DFT results

1. InGaZnO4 (amorphous, low density, 4.75 g/cm³), In atom (bonded to 5 O at 2.08 to 2.16 Å), pristine structure from quench run 4: r2SCAN meta-GGA (remark: such values missed their lab check, which had only other elements; a learned potential made the glass) quadrupole coupling C_Q of ¹¹⁵In 241 MHz, field-gradient asymmetry η 0.62